{"compound": "BCl3 on the bare (10-10) surface of wurtzite ZnO", "system": "coverage 0.75 per nm², intact", "method": "r2SCAN+rVV10", "remark": "at best metastable, as a reacted form is lower in r2SCAN+rVV10", "shortest bond from adsorbate Cl to surface Zn [Å]": 2.40, "shortest bond from adsorbate B to surface O [Å]": 1.41, "largest change in B-Cl bond length on adsorption [Å]": 0.258}
{"compound": "AlMe2Cl adsorbed on amorphous InGaZnO4 with 6.9 OH per nm²", "system": "coverage 0.86 per nm², intact", "method": "r2SCAN+rVV10", "remark": "one small patch, and a learned potential made the glass; the surface is metastable, as it has a lower form; a bond of the surface opens", "shortest bond from adsorbate Cl to surface Zn [Å]": 2.42, "shortest bond from adsorbate Al to surface O [Å]": 1.82, "shortest hydrogen bond (O-H···Cl, from the surface's H to the acceptor) [Å]": 2.38, "largest change in Al-Cl bond length on adsorption [Å]": 0.187, "largest change in Al-C bond length on adsorption [Å]": 0.030}